Computed values

Q: What does PET-OMAD-S (machine-learned potential) give for InGaAl3N5 (R3m) (+3% biaxial strain in the (0001) plane)?
A: The V/N is 12.2 Å^3/atom.

Q: What does DD-RSH-CAM give for Ba4SSe3 (P4/mmm)?
A: The theoretical min. direct gap is 3.520 eV.

Q: What does PBEsol give for Co6HfSn3Zr2 (Immm)?
A: The V/N is 14.8 Å^3/atom.

Task: estimate the PBEsol result for B2 BeTi.
Answer: average linear thermal expansion coefficient at 300 K 7.428 10⁻⁶/K and Grüneisen coefficient at a temperature of 300 K 1.112

Task: estimate the PBEsol result for CdHgMgSe3 (Cm).
Answer: hole conductivity effective mass (directional harmonic mean) 0.190 m_0, polycrystalline shear modulus in the Voigt-Reuss-Hill approximation 14.71 GPa, Hill-averaged Young's modulus 40.18 GPa, ν (Hill average) 0.366 and longitudinal sound speed in the polycrystalline material 3.476 km s⁻¹

Task: estimate the PET-MAD-S 1.6 (machine-learned potential) result for Li4Mg3ZnAs4 (P-43m).
Answer: V/N 18.9 Å^3/atom

Q: What does HSE06 give for AgCu (Pmma) (remark: doubtful: it includes the strain energy of another functional's geometry)?
A: The E_form is 0.10 eV per atom.

Q: What does HSE06 give for Br5ClCsInZn (P1)?
A: The mean bond length at the Br site for 2-fold coordination is 2.663 Å.

Q: What does SevenNet-0 (machine-learned potential) give for Ag2Al4CuPt (P3m1) (remark: without LO-TO splitting)?
A: The highest optical phonon frequency at Γ is 329 cm⁻¹.

Q: What does HSE06 give for ClLa2O (R-3m)?
A: The average DOS within approximately ±0.2 eV of the Fermi level is 0.524 states/eV per atom, the mean Fermi speed is 5.104 10⁵ m/s, the polycrystalline shear modulus in the Voigt-Reuss-Hill approximation is 44.38 GPa, the Hill-averaged Young's modulus is 109.3 GPa, the single-crystal elastic constant C11 is 134.1 GPa and the single-crystal elastic constant C12 is 39.93 GPa.

Q: What does r2SCAN give for VMnAl2 (F-43m) (-2% uniaxial strain along [110])?
A: The lowest zone-centre optic mode frequency (negative when imaginary) is 210.8 cm⁻¹.

Task: estimate the PBEsol+D3(BJ) result for MgSe4Zn3 (Pm).
Answer: theoretical min. direct gap 1.722 eV

Q: What does r²SCAN+D3(BJ) give for AlCuSe2 (Pm) (under an applied pressure of 0.5 GPa)?
A: The theoretical min. direct gap is 1.575 eV.
As measured, AlCuSe2 (I-42d) at ambient pressure has a band gap of 2.67 eV (direct).

Q: What does PET-OMat-S (machine-learned potential) give for SrMoF6 (P312) (+0.8% biaxial strain in the (11-20) plane)?
A: The lowest zone-centre optic mode frequency (negative when imaginary) is 55.11 cm⁻¹.

Q: What does HSE06 give for GaO4V (C2/m)?
A: The theoretical min. direct gap is 3.839 eV.

Task: estimate the PET-OMat-S (machine-learned potential) result for LiN3 (R-3m).
Answer: V/N 11.3 Å^3/atom